First-principles data

orthorhombic Ga3PSe3 [Pmn2_1], at 300 K by r2SCAN → median group speed of heat-carrying modes in the direction of poorest heat conduction 1.6 km/s, median heat-carrier lifetime in the least thermally conductive direction 44 ps
orthorhombic PdPS [Pbcn], at 300 K by r²SCAN+rVV10 → median group speed of heat-carrying modes in the direction of poorest heat conduction 1.4 km/s, median heat-carrier lifetime in the least thermally conductive direction 100 ps
SrV3O7 [Pnma], at 300 K by r²SCAN+U → median group speed of heat-carrying modes in the direction of poorest heat conduction 1.7 km/s, median heat-carrier lifetime in the least thermally conductive direction 5.4 ps
orthorhombic PrV2O6(IO3) [Pbcm], at 300 K by r2SCAN → median group velocity of heat-carrying phonons along the direction of highest thermal conductivity 1.9 km/s, median τph (heat carriers, highest-κ direction) 2.3 ps
orthorhombic BaGd2S4 [Pnma], at 600 K by r²SCAN+rVV10 → median group speed of heat-carrying modes in the direction of poorest heat conduction 1.5 km/s, median heat-carrier lifetime in the least thermally conductive direction 10 ps
orthorhombic Pt2GaCrO8 [Cmmm], at 300 K by r2SCAN → median group speed of heat-carrying modes in the direction of poorest heat conduction 2.5 km/s, median heat-carrier lifetime in the least thermally conductive direction 20 ps
rhombohedral GeAs [R3m], at 300 K by r²SCAN+rVV10 → median group speed of heat-carrying modes in the direction of poorest heat conduction 1.2 km/s, median heat-carrier lifetime in the least thermally conductive direction 150 ps
trigonal SrRu2O6 [P-31m], at 300 K by r2SCAN → median group speed of heat-carrying modes in the direction of poorest heat conduction 1.6 km/s, median heat-carrier lifetime in the least thermally conductive direction 11 ps
trigonal Mg2In2SeS4 [P-3m1], at 300 K by r²SCAN+rVV10 → median group velocity of heat-carrying phonons along the direction of highest thermal conductivity 1.7 km/s, median τph (heat carriers, highest-κ direction) 20 ps
orthorhombic Ga2Se3, at 600 K by r²SCAN+rVV10 → median group speed of heat-carrying modes in the direction of poorest heat conduction 1.3 km/s, median heat-carrier lifetime in the least thermally conductive direction 14 ps
monoclinic V(CO3)2 [P2_1/c], at 300 K by r²SCAN+U → median group velocity of heat-carrying phonons along the direction of highest thermal conductivity 2.9 km/s, median τph (heat carriers, highest-κ direction) 3.2 ps
orthorhombic Al3Te3I [Pnma], at 300 K by r²SCAN+rVV10 → median group speed of heat-carrying modes in the direction of poorest heat conduction 0.91 km/s, median heat-carrier lifetime in the least thermally conductive direction 27 ps